amorphous SiO2 surface carrying 4.1 × 10¹⁴ OH/cm², band of the C-H stretch of CH2 bonded to C and N (the 2nd highest in wavenumber of 3 such; one mode per cell) at the reacting site after the step O-H* + SiMe3(NC4H8) → O-SiMe2(NC4H8)* + CH4, cell area 1.5 nm² | rev-vdW-DF2 (remark: one small patch, and a learned potential made the glass; the product may have lower forms) | mean length of the stretching bonds: 1.104 Å
amorphous InGaZnO4 surface carrying 6.9 × 10¹⁴ OH/cm², band of the Ga-O stretch of OH bonded to Ga (one mode per cell) at the reacting site after the step O-H* + Si(OEt)4 → O-Si(OEt)3* + EtOH, cell area 1.2 nm² | r2SCAN+rVV10 (remark: one small patch, and a learned potential made the glass; the product may have lower forms) | mean length of the stretching bonds: 1.786 Å | Cartesian force constant between the bond's two atoms (along the bond): 19.9 eV/Å²
clean Ir(111) surface, band of the symmetric C-H stretch of CH3 bonded to N (5 modes per cell) at the reacting site after the step Hf(NMe2)4 → Hf(NMe2)3* + NMe2*, cell area 1.0 nm² | DFT (PBEsol) (remark: the product may have lower forms) | mean length of the stretching bonds: 1.114 Å
(2×1)-reconstructed Si(100) surface with each dimer atom capped by a single H, band of the C-C stretch of CH3 bonded to C (mixed with the rock of CH3 bonded to C; the highest in wavenumber of 3 such; one mode per cell) at the reacting site after the step Si-H* + Hf(NEtMe)4 → Si-Hf(NEtMe)3* + HNEtMe, cell area 1.2 nm² | r2SCAN+rVV10 (remark: the product may have lower forms) | mean length of the stretching bonds: 1.526 Å | Cartesian force constant between the bond's two atoms (along the bond): 17.5 eV/Å² | share of the named motion in the band: 33 %
clean Ru(0001) surface, band of the C-H stretch of CH2 bonded to C and two Ru (the higher in wavenumber of 2 such; 2 modes per cell) at the reacting site after the step Et* → CH2=CH2* + H* (earlier: Et is adsorbed alone), cell area 1.0 nm² | rev-vdW-DF2 (remark: the product may have lower forms) | mean length of the stretching bonds: 1.097 Å
β-Si3N4(0001) with 6.0 NH2/nm² and 6.0 NH/nm², band of the symmetric N-H stretch of hydrogen-bonded NH2 bonded to Si (one mode per cell) at the reacting site after the step Ru(chd)(CO)3 → Ru(chd)(CO)2* + CO (chd = 1,3-cyclohexadiene), cell area 1.5 nm² | DFT (PBEsol) (remark: the product may have lower forms) | mean length of the stretching bonds: 1.020 Å
hydroxylated monoclinic HfO2(-111), with 2.3 terminal OH and 2.3 bridging OH per nm², band of the Mo-O stretch of O bonded to Mo (the higher in wavenumber of 2 such; one mode per cell) at the reacting site after the step O-H* + MoOCl4 → O-MoOCl3* + HCl, 1.3 nm² cell | rev-vdW-DF2 (remark: other bonds also changed, which the equation doesn't show; the product may have lower forms) | mean length of the stretching bonds: 1.689 Å
clean Rh(111) surface, band of the C-H stretch of CH3 bonded to two Rh (the higher in wavenumber of 2 such; one mode per cell) at the reacting site after the step OMe* → O* + CH3* (earlier: OMe is adsorbed alone), cell area 1.0 nm² | rev-vdW-DF2 (remark: the product may have lower forms) | mean length of the stretching bonds: 1.102 Å